- wurtzite gallium nitride (P6_3mc, No. 186), O(i), charge state 0, 1×10²⁰ defects per cm³: PBEsol (partly with r2SCAN force constants) + T-matrix and Boltzmann transport (remark: the same calculation in r2SCAN missed its lab check; rough, as an atom is too loosely held to be harmonic) mean phonon scattering rate at 1 THz due solely to defect-induced IFC changes 0.59 ns⁻¹, mean phonon scattering rate at 1.5 THz due solely to defect-induced IFC changes 4.0 ns⁻¹, mean phonon scattering rate at 2 THz due solely to defect-induced IFC changes 21 ns⁻¹, mean phonon scattering rate at 3 THz due solely to defect-induced IFC changes 88 ns⁻¹, mean phonon scattering rate at 4 THz due solely to defect-induced IFC changes 59 ns⁻¹, mean phonon scattering rate at 6 THz due solely to defect-induced IFC changes 30 ns⁻¹
- 4H-SiC (P63mc), interstitial Mn, 4H polytype, charge +1, no free-carrier scattering, 1e20 defects/cm³: PBEsol (partly with r2SCAN force constants) + T-matrix and Boltzmann transport (remark: the same calculation in r2SCAN missed its lab check on dopants that give free carriers; the defect's scattering is probably a little low) mean phonon scattering rate at 2 THz due solely to defect-induced IFC changes 0.051 ns⁻¹, mean phonon scattering rate at 3 THz due solely to defect-induced IFC changes 0.26 ns⁻¹, mean phonon scattering rate at 4 THz due solely to defect-induced IFC changes 0.82 ns⁻¹, mean phonon scattering rate at 6 THz due solely to defect-induced IFC changes 5.8 ns⁻¹, mean phonon scattering rate at 8 THz due solely to defect-induced IFC changes 67 ns⁻¹, mean phonon scattering rate at 12 THz due solely to defect-induced IFC changes 94 ns⁻¹
- 2H-aluminum nitride, Li(i), q = +1, n_def = 1 × 10²⁰ cm⁻³, no scattering by free carriers: r2SCAN + T-matrix and Boltzmann transport (remark: this method missed its lab check on dopants that give free carriers; the defect's scattering is probably a little low) mean phonon scattering rate at 2 THz due solely to defect-induced IFC changes 0.092 ns⁻¹, mean phonon scattering rate at 3 THz due solely to defect-induced IFC changes 0.49 ns⁻¹, mean phonon scattering rate at 4 THz due solely to defect-induced IFC changes 1.6 ns⁻¹, mean phonon scattering rate at 6 THz due solely to defect-induced IFC changes 9.9 ns⁻¹, mean phonon scattering rate at 8 THz due solely to defect-induced IFC changes 61 ns⁻¹, mean phonon scattering rate at 12 THz due solely to defect-induced IFC changes 61 ns⁻¹
- zinc-blende gallium arsenide, Al(i), q = +1, n_def = 1 × 10²⁰ cm⁻³, no scattering by free carriers: HSE06 (partly with r2SCAN force constants) + T-matrix and Boltzmann transport (remark: the same calculation in r2SCAN missed its lab check on dopants that give free carriers; the defect's scattering is probably a little low) mean phonon scattering rate at 0.5 THz due solely to defect-induced IFC changes 0.034 ns⁻¹, mean phonon scattering rate at 1 THz due solely to defect-induced IFC changes 0.78 ns⁻¹, mean phonon scattering rate at 1.5 THz due solely to defect-induced IFC changes 16 ns⁻¹, mean phonon scattering rate at 2 THz due solely to defect-induced IFC changes 82 ns⁻¹, mean phonon scattering rate at 3 THz due solely to defect-induced IFC changes 78 ns⁻¹, mean phonon scattering rate at 4 THz due solely to defect-induced IFC changes 110 ns⁻¹